First-principles data

1. Al₂AsSb (P3m1, trigonal), on the lattice of Ga2AsSb: PBEsol mean distance to the nearest neighbour 2.507 Å, mean distance from the Al site to its 4 nearest neighbours 2.555 Å
2. CdZnSi₂O₆ (R3, rhombohedral), +2% uniaxial strain along [1-100]: CHGNet 0.3.0 (machine-learned potential) energy relative to the unstrained cell 2.925 meV/atom, uniaxial stress, positive in tension 4.288 GPa
3. AgSbS2 (R3m): PBE (remark: doubtful) mean electronic relative permittivity 13.36, long-wavelength refractive index (mean over directions) 3.655
4. Re₂S₂SeTe (P3m1, trigonal): PBE+D3(BJ) volume 19 Å³/atom
5. silica (SiO₂) (P6₂22, hexagonal), -1% biaxial strain in the (11-20) plane: non-SCC DFTB (tight binding) energy relative to the unstrained cell 1.754 meV/atom, mean in-plane stress, positive in tension -2.158 GPa
6. wurtzite ZnS (P63mc), +2.4% biaxial strain in the (0001) plane, other dimensions held: PBE theoretical smallest direct gap 1.886 eV [experiment: unstrained ZnS (2H, P63mc): band gap 3.91 eV (2 K, gap at Gamma)]
7. platinum nickel germanide PtNiGe₃ (P3m1, trigonal): LDA (remark: doubtful: it includes the strain energy of another functional's geometry) formation energy -0.2 eV/atom
8. CdZnSSe (Pmm2), at 0.5 GPa: GLLB-SC hole mass (harmonic mean over directions) 0.342 m_e